Computed values

Calculations on the Ti_i defect in α-AlF3 in R-3c, no. 167 with r²SCAN yield a closest titanium–fluorine distance, charge state +3 of 1.98 angstrom, a closest titanium–fluorine distance, charge state +2 of 2.11 angstrom, a closest titanium–fluorine distance, charge state +1 of 2.18 angstrom, a closest titanium–fluorine distance, charge state 0 of 2.17 angstrom, a closest titanium–fluorine distance, charge state -1 of 2.09 angstrom and a closest titanium–fluorine distance, charge state -2 of 2.09 angstrom.